1. Hf2SSe3, two-dimensional (2D) nanosheet: DFT (PBEsol) ionisation energy 5.60 eV
2. Bi5Hf3La (space group P-62m, #189), under an applied pressure of 3 GPa: PET-OMat-S (machine-learned potential) V/N 37.9 Å3/atom